Simulation summary

DFT-r2SCAN run on rock salt Al0.67Sc0.33N with Ga on 50% of the cation sites, stress-free, one quasi-random Ga24Sc16Al8N48 cell (remark: the same calculation in r2SCAN+rVV10 missed its lab check) finished: total energy difference with respect to the wurtzite phase = 353.9 meV per formula unit
HSE06-D3(BJ)//r2SCAN+rVV10 run on a-Si3N4 with 4.3 NH2/nm² and 4.3 NH/nm², reaction N-H* + MoCl5 → N-MoCl4* + HCl at a full inhibitor layer of 1,2-ethanedithiol (bound by ethanedithiol + NH2* → C2H5S2* + NH3; 3.4 per nm²), less one molecule per cell,, cell footprint 1.16 nm² (remark: not checked against measurements; its edge-sharing tetrahedra may be unusually reactive; one patch of a glass that a learned potential made; the reference layer relaxed to a lower form; the separated products may be too high; the slab has a lower form) finished: reaction energy from the separated reactants to the separated products = -0.26 eV